| Formula | Space group | Case | Functional | Result |
|---|---|---|---|---|
| HfSiC2 | P63mc | - | PET-OMAD-S (machine-learned potential) | elastic stiffness c44 34.95 GPa; Poisson's ratio (Hill) 0.345; speed of sound (longitudinal, polycrystalline) 5.782 km s⁻¹; polycrystalline shear wave velocity 2.814 km s⁻¹; Θ_D (elastic) 399.9 K |
| IrSn8 | P-62m | - | PET-OMat-S (machine-learned potential) | elastic stiffness c44 14.37 GPa; Poisson's ratio (Hill) 0.411 |
| Co5Al4Ge | P4/mmm | - | PET-OMat-S (machine-learned potential) | elastic stiffness c44 107.0 GPa; Poisson's ratio (Hill) 0.304; speed of sound (longitudinal, polycrystalline) 6.358 km s⁻¹; polycrystalline shear wave velocity 3.374 km s⁻¹; Θ_D (elastic) 493.9 K |
| Ge9C | I-4 | - | GFN1-xTB (tight binding) | elastic stiffness c44 47.76 GPa; Poisson's ratio (Hill) 0.284; Vickers hardness (empirical model) 6.104 GPa; speed of sound (longitudinal, polycrystalline) 5.106 km s⁻¹; polycrystalline shear wave velocity 2.805 km s⁻¹; Θ_D (elastic) 334.7 K |
| IrRh6Cd | P4/mmm | on the lattice of IrRh6Zn | PBEsol | elastic stiffness c44 184.7 GPa; Poisson's ratio (Hill) 0.292; speed of sound (longitudinal, polycrystalline) 6.143 km s⁻¹; polycrystalline shear wave velocity 3.331 km s⁻¹; Θ_D (elastic) 464.2 K |
| FeNi4Cu3 | P4/mmm | - | MACE-MPA-0 (machine-learned potential) | elastic stiffness c44 108.4 GPa; Poisson's ratio (Hill) 0.308; speed of sound (longitudinal, polycrystalline) 5.327 km s⁻¹; polycrystalline shear wave velocity 2.803 km s⁻¹; Θ_D (elastic) 413.7 K |
| Sn3CoNi12 | P4/mmm | - | SevenNet-0 (machine-learned potential) | elastic stiffness c44 70.45 GPa; Poisson's ratio (Hill) 0.369; speed of sound (longitudinal, polycrystalline) 5.226 km s⁻¹; polycrystalline shear wave velocity 2.384 km s⁻¹; Θ_D (elastic) 345.5 K |
| Mg2HfGa | P4/mmm | - | MACE-MPA-0 (machine-learned potential) | elastic stiffness c44 65.31 GPa; Poisson's ratio (Hill) 0.212; speed of sound (longitudinal, polycrystalline) 4.503 km s⁻¹; polycrystalline shear wave velocity 2.722 km s⁻¹; Θ_D (elastic) 332.8 K |